{"compound": "clean Ir(111)", "system": "ordered monolayer of the amine C12H27N (R-NH2 → RNH2*, R = dodecyl), coverage 5.24 molecules nm⁻², 1 per surface cell", "method": "rev-vdW-DF2", "remark": "this kind of calculation missed its lab check", "d_SAM (top uncoated-surface atom to top adsorbate atom, excl. H) [Å]": 17.3}
{"compound": "4H-SiC (0001) bearing a single OH on each uppermost Si atom", "system": "ordered monolayer of the silanetriol C11H24O3Si (O-H* + R-Si(OH)3 → O-Si(OH)2R* + H2O, R = undec-10-enyl), coverage 3.49 molecules nm⁻², 2 per surface cell", "method": "rev-vdW-DF2", "remark": "this kind of calculation missed its lab check; on the hexagonally stacked one of this polytype's two terraces; the silanes aren't cross-linked", "d_SAM (top uncoated-surface atom to top adsorbate atom, excl. H) [Å]": 11.3}
{"compound": "clean Pt(111)", "system": "ordered monolayer of the sulfonic acid C12H26O3S (R-SO3H → RSO3* + ½ H2, R = dodecyl), coverage 4.28 molecules nm⁻², 2 per surface cell", "method": "rev-vdW-DF2", "remark": "this kind of calculation missed its lab check; includes a rearrangement of the surface", "d_SAM (top uncoated-surface atom to top adsorbate atom, excl. H) [Å]": 14.5}
{"compound": "clean Rh(111)", "system": "ordered monolayer of the carboxylic acid C7H5F9O2 (R-COOH → RCOO* + ½ H2, R = 1H,1H,2H,2H-perfluorohexyl), coverage 2.3 molecules nm⁻², 1 per surface cell", "method": "rev-vdW-DF2", "remark": "this kind of calculation missed its lab check", "d_SAM (top uncoated-surface atom to top adsorbate atom, excl. H) [Å]": 8.5}
{"compound": "uncovered (110) surface of SnO2 with the rutile structure", "system": "ordered monolayer of the sulfonic acid C6H6O3S (R-SO3H → RSO3* + H*, R = phenyl, H* on a surface anion), coverage 3.11 molecules nm⁻², 2 per surface cell", "method": "rev-vdW-DF2", "remark": "this kind of calculation missed its lab check; sensitive to the slab's thickness", "d_SAM (top uncoated-surface atom to top adsorbate atom, excl. H) [Å]": 4.9}
{"compound": "bare TiC(100)", "system": "ordered monolayer of the amine C4H11N (R-NH2 → RNH2*, R = butyl), 5.36 molecules per nm², 1 per cell", "method": "rev-vdW-DF2", "remark": "this kind of calculation missed its lab check", "d_SAM (top uncoated-surface atom to top adsorbate atom, excl. H) [Å]": 6.9}
{"compound": "bare MgO(100)", "system": "ordered monolayer of the thiol C8H18S (R-SH → RS* + H*, R = octyl, H* on a surface anion), 4.55 molecules per nm², 2 per cell", "method": "rev-vdW-DF2", "remark": "this kind of calculation missed its lab check; protons moved, so the layer isn't quite the equation's product", "d_SAM (top uncoated-surface atom to top adsorbate atom, excl. H) [Å]": 10.9}
{"compound": "clean RuAl(110)", "system": "ordered monolayer of the amine C8H19N (R-NH2 → RNH2*, R = octyl), coverage 3.19 molecules nm⁻², 2 per surface cell", "method": "rev-vdW-DF2", "remark": "this kind of calculation missed its lab check; r2SCAN+rVV10's magnetism here may be an artefact", "d_SAM (top uncoated-surface atom to top adsorbate atom, excl. H) [Å]": 7.7}